With MACE-MPA-0 (machine-learned potential), we obtain for the ilmenite-type MgGeO$_3$(0001) surface (R$\bar{3}$, #148) (13.8 Å film) an E$_{surf}$ of 1.02 J/m². Calculations on a neutral Cu interstitial in CaSbAsO6 (P312) (27-atom cell) with PBEsol yield a maximum host-atom displacement Δr$_{max}$ of 0.180 Å. Calculations on a film with its surfaces parallel to the (001) planes of CoAl (about 12 Å thick (on the ordered crystal's own axes), with Si for the outermost Al) with r2SCAN yield an average DOS within approximately ±0.2 eV of the Fermi level of 0.589 states/eV per atom, a spin polarization near the Fermi level of -17.08 % and a maximum atom-resolved spin moment of 1.149 μB. With PBE, we obtain for the (010) surface of SnGe (Imm2) (13.1 Å film, hydrogen-capped) an electron affinity χ of 4.27 eV. Calculations on the C49 TiSi$_2$(001) surface (8.9 Å film) with PBEsol yield an E$_{surf}$ of 1.83 J/m². With PBEsol, we obtain for a neutral native Ge interstitial (Ge$_{i}$) in Ti$_5$Ge$_3$ (P6$_3$/mcm, #193) (32-atom cell, Ge-rich) an E$_{form}$ of -0.54 eV. With PBE, we obtain for a film with its surfaces parallel to the (100) planes of MgSiO$_3$ (about 10 Å thick (on the ordered crystal's own axes)) an electron affinity χ of 3.24 eV. With PBEsol, we obtain for the (11-20) surface of Sc2CuGeN4 (P-6m2) (5.1 Å film) an average DOS within approximately ±0.2 eV of the Fermi level of 0.310 states/eV per atom. Calculations on In$_2$TeS (Cm, #8) with PBE+D3(BJ) yield a frequency of the highest optical mode at Γ in the computed cell of 247.6 cm⁻¹. Calculations on the (001) surface of MnSe (Fm-3m) (7.9 Å film) with PBEsol (remark: not the ground state) yield an average DOS within approximately ±0.2 eV of the Fermi level of 0.406 states/eV per atom, a spin polarization near the Fermi level of -12.93 % and a maximum atom-resolved spin moment of 4.071 μB. With PBE+D3(BJ), we obtain for In$_4$Sb$_3$As (P$\bar{4}$3m, #215) a formation energy from the elements of -0.05 eV atom⁻¹. With rev-vdW-DF2, we obtain for a neutral vacant H site (VH) in Li$_2$PdH$_4$ (I4/mmm, #139) (28-atom cell) a net spin magnetization integrated over the cell of 0.900 μB and a maximum atom-resolved spin moment of 0.287 μB. Calculations on a nanosheet of Bi$_2$Sb$_2$Se$_3$Te$_3$ with PBE (remark: doubtful) yield an E$_{vac}$ − E$_{VBM}$ of 5.66 eV. Calculations on a Mo dopant on a vanadium site (Mo$_{V}$) (8-fold site) in V$_5$Si$_3$ (P6$_3$/mcm, #193) (1 in 20) with PET-OMat-S (machine-learned potential) yield a substitution energy of 0.67 eV. With RPBE, we obtain for a (110) film of FeAl (about 8 Å thick, with Ti for the outermost Al) an average DOS within approximately ±0.2 eV of the Fermi level of 1.083 states/eV per atom, a spin polarization near the Fermi level of -34.34 % and a maximum atom-resolved spin moment of 1.502 μB. Calculations on SnBiSbTe$_4$ (R3m, #160) with rev-vdW-DF2 yield a softest optical mode frequency at q = 0 (negative if unstable) of 32.88 cm⁻¹. With PBEsol, we obtain for a Co dopant on an Ir site (CoIr) in Mo$_3$Ir (Pm$\bar{3}$n, #223) (1 in 8) an a of 4.930 Å, a mean dopant-site bond length (CN = 12) of 2.711 Å and a lattice volume change on a per-atom basis of -0.756 %. With PBEsol, we obtain for the (001) surface of InScO3 (C2/m) (13.1 Å film) an E$_{surf}$ of 0.80 J/m². Calculations on the RbFe$_2$Bi$_2$(101) surface (I4/mmm, #139) (10.5 Å film) with PBE yield a vacuum work function of 2.59 eV. Calculations on a Zn dopant on an In site (ZnIn) in Sc$_3$InN$_4$ (R$\bar{3}$m, #166) (1 in 4) with PBEsol yield an a of 3.196 Å, a lattice parameter c of 30.93 Å, a mean dopant-site bond length (CN = 6) of 2.287 Å and a lattice volume change on a per-atom basis of -1.209 %. Calculations on the PtNiSi$_2$(010) surface (Pmn2$_1$, #31) (10.8 Å film) with PBE yield a vacuum work function of 4.87 eV. Calculations on the LaScTe(100) surface (P4/nmm, #129) (6.7 Å film) with r2SCAN yield an average DOS within approximately ±0.2 eV of the Fermi level of 1.143 states/eV per atom. With RPBE, we obtain for the (10-10) surface of wurtzite GaN (P63mc) (11.0 Å film) an E$_{vac}$ − E$_{VBM}$ of 5.55 eV. As measured, GaN (P63mc) has an ionisation energy of 7.5 eV (p-type; sum of electron affinity and band gap). With HSE06@PBE, we obtain for GeSi$_3$O$_8$ (Cmmm, #65) a calculated maximum gap around the Fermi energy of 5.935 eV and a calculated E$_{gap}$ (HOMO-LUMO) of 5.935 eV. Calculations on a P dopant on a S site (PS) in TaMoS$_2$Se$_2$ (P$\bar{6}$m2, #187) (1 in 8) with r2SCAN+D3(BJ) yield a substitution energy of 2.22 eV. With PBE, we obtain for In3Al2P3As2 (R3m) an a of 4.145 Å, a lattice parameter c of 50.92 Å, a ρ$_{calc}$ of 4.217 g/cc, a ⟨d$_{NN}$⟩ of 2.505 Å and a shortest nearest-neighbor distance of 2.374 Å. Calculations on BaMg2PbSb (Pmm2) with PBEsol (remark: doubtful: the cell and its end members may not have kept one structure) yield an excess enthalpy over a mechanical mixture of P4/nmm BaMg$_2$Pb$_2$ and P4/nmm BaMg$_2$Sb$_2$ of -13.06 meV atom⁻¹. Calculations on Si4Ge3C (P-43m) with PBE+D2 yield an atomic volume of 17.8 Å^3/atom. With HSE06@PBE, we obtain for Ta$_3$NbO$_{10}$ (Cm, #8) a calculated maximum gap around the Fermi energy of 3.762 eV and a calculated E$_{gap}$ (HOMO-LUMO) of 3.762 eV. Calculations on the (100) surface of TaNbSb2 (Imm2) (7.4 Å film) with PBEsol yield a ⟨d$_{NN}$⟩ of 2.752 Å, a separation of the film's two opposite outermost atomic planes of 6.072 Å and a shortest nearest-neighbor distance of 2.634 Å. Calculations on a Sb dopant on a Zr site (SbZr) in BaSrHfZrO$_6$ (I$\bar{4}$, #82) (1 in 4) with PBE (remark: doubtful) yield a net spin magnetization integrated over the cell of 0.109 μB and a maximum atom-resolved spin moment of 0.030 μB. Calculations on the LaSi$_2$TaO$_8$(100) surface (I$\bar{4}$m2, #119) (6.9 Å film) with HSE06@PBE yield a calculated bandgap energy of 5.09 eV.